When SiGe3O8 (space group C2) (-1.6% biaxial strain in the (010) plane) is calculated with GLLB-SC, the calculated smallest valence-to-conduction band gap at the same k-point is 6.570 eV. We ran HSE06@PBE on ordered Ga0.5In1.5O3 (space group Pm) (uniaxially strained by +1% along [100]) and found that its calculated smallest valence-to-conduction band gap at the same k-point is 2.612 eV. Measurements on unstrained BaTiO3 (P4mm) find a smallest direct gap of 3.05 eV (298 K, optical absorption). When BTO (BaTiO3) (space group Amm2) (+2.4% biaxial (100) strain at constant perpendicular cell length) is calculated with GW (G₀W₀@PBEsol), the calculated smallest valence-to-conduction band gap at the same k-point is 4.987 eV. We ran HSE06@PBE on Cd2CaAs2 (space group P-3m1) and found that its calculated smallest valence-to-conduction band gap at the same k-point is 0.888 eV. When ordered Hg0.25Zn0.75Se (space group P3m1) is calculated with r²SCAN, the calculated smallest valence-to-conduction band gap at the same k-point is 0.724 eV. When a sheet of GaTe is calculated with RPBE+D3+SOC, the calculated smallest valence-to-conduction band gap at the same k-point is 1.813 eV. We ran HSE on ordered In0.5Al0.5P0.5Sb0.5 (space group R3m) ((0001) plane strained biaxially by +1%) and found that its calculated smallest valence-to-conduction band gap at the same k-point is 0.615 eV. When ordered BiTe0.5Se0.5 (space group P3m1) ((0001) plane strained biaxially by +2.25%) is calculated with PBE+D3(BJ) (remark: doubtful: the gap is so narrow that the bands may be crossed or inverted), the calculated smallest valence-to-conduction band gap at the same k-point is 0.083 eV. We ran GGA-PBEsol on Zn2SnGeO6 (space group R3) (-1.5% uniaxial strain along [0001]) and found that its calculated smallest valence-to-conduction band gap at the same k-point is 1.468 eV. When PbMgSe2 (space group R3m) is calculated with r2SCAN0, the calculated smallest valence-to-conduction band gap at the same k-point is 3.047 eV. We ran GGA-PBEsol on AlScSi2O7 (space group C2) (+1.5% biaxial (100) strain at constant perpendicular cell length) and found that its calculated smallest valence-to-conduction band gap at the same k-point is 4.449 eV. When tridymite-type aluminium phosphate (space group P63mc) (+2.4% biaxial (0001) strain at constant perpendicular cell length) is calculated with HSE06@PBE, the calculated smallest valence-to-conduction band gap at the same k-point is 6.872 eV. We ran PBE0@PBE on Tl3GeF7 (space group P4/mbm) (+1.6% biaxial strain in the (001) plane) and found that its calculated smallest valence-to-conduction band gap at the same k-point is 5.506 eV. When CaAl2HfO6 (space group R32) is calculated with HSE06@PBE, the calculated smallest valence-to-conduction band gap at the same k-point is 5.746 eV. Measurements on ScN (rock-salt, Fm-3m) find a smallest direct gap of 2.1 eV. We ran GW (G₀W₀@PBE) on zinc-blende scandium mononitride and found that its calculated smallest valence-to-conduction band gap at the same k-point is 3.501 eV. When ordered Sc0.5In0.5N (space group Cm) (shear strain of +3.6% between the [001] and [010] directions) is calculated with GGA-PBEsol, the calculated smallest valence-to-conduction band gap at the same k-point is 1.399 eV.